a-Si:H with C_H = 10 at.% (simulation cell: H12Si108), reaction Si-Si + HF → Si-F + H-Si of one molecule with one Si-Si bond, at one 2.45 Å bond picked for a low transition state, with the attacked Si bonded to 4 Si, and the leaving Si to 4 Si at angles of 102°, 114° and 118° to the bond, in the product by r2SCAN+rVV10 (remark: a learned potential made the glass) -> Bader charge of the attacked Si 0.55 e, Bader charge of the leaving Si 0.65 e, Bader charge of the molecule's F -0.91 e, Bader charge of the transferred H -0.63 e
α-cristobalite SiO2(101) with 4.9 single silanols per nm², C atom (in C2H7Si; bonded to 3 H and Si; one of 2 alike) of the adsorbed product of the step O-SiMe2(NMe2)* → O-SiHMe2* + MeN=CH2 (earlier: SiMe2(NMe2)2 binds at O-H and loses NMe2 as HNMe2), coverage 0.61 per nm² by r2SCAN on r2SCAN+rVV10 geometries (remark: the product may have lower forms) -> Bader charge of C (ground state) -0.75 e, Bader charge of C (with the core hole, counting its charge) -1.36 e, adsorbate's gain of Bader electrons with the core hole (which overstates the charge transfer) 0.07, range of the initial-state C 1s shifts over the like atoms (highest less lowest) 0.27 eV
adsorbed H2O2 on clean TiN(100), associative (non-dissociative) adsorption at 0.86 nm⁻² by RPBE (remark: the same calculation in r2SCAN+rVV10 missed its lab check; at best metastable, as a reacted form is lower in r2SCAN+rVV10) -> adsorption energy (negative if bound) -0.35 eV
one added water molecule (whole or as two hydroxyls) in amorphous Ga-Zn oxide (Ga:Zn = 1:5), at a site beside a void where it rests at charge 0 as two hydroxyls, with O bonded to Zn at 1.95 Å, Zn at 1.96 Å, and O bonded to Zn at 2.02 Å, Ga at 2.05 Å, Zn at 2.06 Å, Fermi level at the conduction band minimum, against water vapour by HISS (remark: a learned potential made the glass; not checked against measurements, and a related check on crystals missed; without dispersion; one site in one model) -> formation energy (charge 0) -1.46 eV
pseudomorphic V on TiN(111) with 1 ML O in place of the next N layer by DFT-PBEsol (remark: the same calculation in r2SCAN+rVV10 missed its lab check on wetting; a layer relaxed to another structure in this method; an idealized termination) -> energy per atom to add monolayer 2 from the unstrained bulk metal -0.24 eV, energy per atom to add monolayer 3 from the unstrained bulk metal 0.28 eV
silicon (100) surface in the 2×1 reconstruction with one fluorine atom at each end of every dimer, etch step F2(g) → F (on a further Si) + F (on a further Si and its neighbour Si), with the surface's Si-Si parted (the first reaction of F2 near the C-Si dimer bond of (*Si)2(*SiF)CF; C in place of the reacting Si atom), A_cell = 1.18 nm² by transition-state theory on r2SCAN+rVV10 (remark: this method missed its lab check on barriers; another bond may react more easily) -> log10 of the rate of crossing the barrier in s⁻¹ (from the gas at 1 Torr, per free site, 600 °C) 4.6
Ge (Fd-3m) with As on 1.56% of the Ge sites (6.8×10²⁰ cm⁻³), periodic array of neutral dopants, at the undoped r2SCAN lattice, no spin-orbit coupling, conduction band edge taken at L by TASK on r2SCAN geometries (remark: not checked against measurements) -> shift of the valence band edge on doping (aligned at the host's cores) -0.066 eV, spectral weight kept by the valence band edge 99 %, share of the valence band edge on As 1.3 %, shift of the conduction band edge on doping (aligned at the host's cores) -0.093 eV, spectral weight kept by the conduction band edge 97 %, share of the conduction band edge on As 1.9 %
monoclinic InGaZnO4 (P2/m), complex formed by a vacancy on the indium sublattice and a substitutional tungsten impurity at the indium site, Ga and Zn ordered in rows, charge +2, spin 1, on the In site with 6 O at a mean 2.19 Å and the In site with 6 O at a mean 2.19 Å, about C2 symmetry, nucleus: W with 6 O at 1.80 to 2.07 Å, part of the defect, 5.2 Å from the atom with the most spin by DD-PBE0 on HSE06 geometries (remark: transition-metal guests' couplings missed their lab check; the isotropic part lacks core polarization) -> axial ¹⁸³W hyperfine coupling b (A∥ = a + 2b) 0.01 MHz
a-HfO2 with a surface OH coverage of 6.7 per nm², reaction O-H* + HfCp(NMe2)3 → O-Hf(C5H5)(NMe2)2* + HNMe2 (HfCp(NMe2)3 = (cyclopentadienyl)tris(dimethylamido)hafnium) at a full inhibitor layer of ethanethiol (bound by EtSH + OH* → C2H5S* + H2O; 3.3 per nm²), less one molecule per cell,, A = 1.19 nm², P = 10 Pa by transition-state theory on optB88-vdW//r2SCAN+rVV10 (remark: not checked against measurements; a lower path may exist; one patch of a glass that a learned potential made; with estimated vibrations) -> log10 of the rate constant of the reaction from the adsorbed state in s⁻¹ (250 °C) -5.2
α-Ga2O3 (R-3c), substitutional tin impurity at the gallium site, charge state +1, free-carrier scattering neglected, defect concentration 1 × 10²⁰ cm⁻³, directionally averaged by r2SCAN + T-matrix and Boltzmann transport (remark: this method missed its lab check on dopants that give free carriers; the defect's scattering is probably a little low) -> lattice thermal conductivity at 300 K (with only the defect's force-constant change) 16.0 W/(m K)
3C-SiC (F-43m), interstitial Ta, charge +3 by DFT (r2SCAN) -> distance from Ta to Si (the 3rd to 4th nearest Si) 2.49 Å, stretching force constant between Ta and Si (the 3rd to 4th nearest Si) 9.9 eV/Å²
interstitial C at the metastable form of the coincidence interface of C54 TiSi2(001) with N-terminated wurtzite AlN(000-1), 1 solute per 0.79 nm², 4:9 surface-cell coincidence, twist 0.1°, AlN strain 2.5% and 1.9%, axes set so that a < b < c by DFT (r2SCAN) (remark: this method missed its lab check; an idealized interface, with no sites tried inside the AlN; the clean interface may be only metastable; the fracture surfaces are metastable; may not be fully relaxed; the conductor would break within itself first; includes a transfer of charge that parted faces wouldn't have) -> Rice-Wang change in the work of separation per solute atom (negative if embrittling) (solute on the AlN fracture surface) -0.88 eV, change in the work of separation per area (solute on the AlN fracture surface) -0.18 J/m²
elementary step CHC(O)O* + * → CO2* + CH* on Rh(211) by rev-vdW-DF2 (remark: this method missed its lab check) -> activation barrier from the adsorbed reactant 0.69 eV
amorphous Ga-Zn-O with Ga:Zn = 1:1, O atom (bonded to 1 Ga and 3 Zn; 2.91 Å from the defect) at an O vacancy (charge +2; the missing O was bonded to 2 Ga and 2 Zn; nearest metals Ga at 1.8 Å, Ga at 2.4 Å, Zn at 2.5 Å, Zn at 2.8 Å and Zn at 2.8 Å) by LAK on r2SCAN geometries (remark: such values missed their lab check; a learned potential made the glass; includes a lasting rearrangement of the glass) -> quadrupole coupling C_Q of ¹⁷O -2.20 MHz
one Hf atom on free-standing graphene with a four-atom vacancy (one C plus its three nearest neighbours removed) whose 6 rim atoms each carry one H, at the relaxed adatom position by r2SCAN+rVV10 (remark: this method missed its lab check) -> distance from the sheet's mid-plane 0.41 Å
free-standing α-Al2O3(10-10) slab (corundum, R-3c) with 12 cation layers, H2O adsorbed on both surfaces at 2 per 62 Å² each, indexed to lattice parameters 4.8, 4.8 and 13.0 Å by r2SCAN on r2SCAN+rVV10 geometries (remark: not checked against measurements) -> energy relative to the bulk α (corundum, R-3c) phase and free H2O at 0 K 205.1 meV per cation
Ru(PhEt) adsorbed on Ru(10-15), PhEt: ethylbenzene by rev-vdW-DF2 -> shortest bond from adsorbate Ru to surface Ru 2.49 Å, shortest bond from adsorbate C to surface Ru 2.16 Å, longest C-C bond length within the adsorbate 1.52 Å, Ru-C bond length within the adsorbate 2.12 Å
freestanding ZrO2 membrane with (111) faces and 8 cation layers, derived from the polar oIII polymorph (Pca2_1), polar axis ∥ c, uncapped, with in-plane lattice relaxation, areas quoted as cut by r2SCAN+rVV10 (remark: this method missed its lab check) -> change from the bulk in the spacing between cation layers 1 and 2 (counted from the polarization's positive face) 0.0 %, change from the bulk in the spacing between cation layers 2 and 3 (counted from the polarization's positive face) 1.3 %, change from the bulk in the spacing between cation layers 3 and 4 (counted from the polarization's positive face) 1.2 %, change from the bulk in the spacing between cation layers 4 and 5 (counted from the polarization's positive face) 1.2 %, change from the bulk in the spacing between cation layers 5 and 6 (counted from the polarization's positive face) 1.2 %, change from the bulk in the spacing between cation layers 6 and 7 (counted from the polarization's positive face) 1.2 %
reaction SiF2I* → SiFI* + F* on Si-terminated ZrSi2(021) (axes c < a < b) by RPBE//rev-vdW-DF2 (remark: not checked against measurements) -> reaction energy (each species adsorbed separately) -0.17 eV
CH3Br on Al-terminated γ-TiAl(110) by detailed balance with unit sticking on optB88-vdW//rev-vdW-DF2 (remark: the same calculation in rev-vdW-DF2 missed its lab check on binding energies) -> log10 of the desorption rate constant in s⁻¹ (200 °C) 10.8, log10 of the desorption rate constant in s⁻¹ (300 °C) 11.3, log10 of the desorption rate constant in s⁻¹ (400 °C) 11.7
substitutional aluminum impurity on a host site 0.7 Å below the stepped (211) face of iridium by rev-vdW-DF2 (remark: this method missed its lab check on pure metals) -> substitution energy (Al taken from solid Al, Ir returned to solid Ir) -2.09 eV, segregation energy (from the like site 4.6 Å deep, negative if this site is favored) -0.82 eV
otherwise clean Si(111)-2×2 with adatoms, reaction H* + H* → H2(g) (recombinative desorption) at an adatom and the nearest rest atom (Si-H and Ge-H), in-plane supercell area 1.54 nm² by transition-state theory on r2SCAN+rVV10 (remark: this method missed its lab check on barriers) -> log10 of the rate constant of crossing the barrier in s⁻¹ (400 °C) -1.4, log10 of the rate constant of crossing the barrier in s⁻¹ (600 °C) 2.1, log10 of the rate constant of crossing the barrier in s⁻¹ (800 °C) 4.2, log10 of the rate constant of crossing the barrier in s⁻¹ (1000 °C) 5.7
surface step TaHCl4* + H* ⟶ TaCl4* + H2* on Al3Ta(110) terminated by Al by rev-vdW-DF2 (remark: this method puts whole depositions too far uphill; the program warned about an electronic state) -> reaction energy (each species adsorbed separately) -0.27 eV
Si2H6* dissociation into SiH3SiH2* and H* on the Si-terminated C49-TiSi2(021) surface (a < c < b) by RPBE//rev-vdW-DF2 -> energy of the transition state relative to the gas-phase reactant 0.51 eV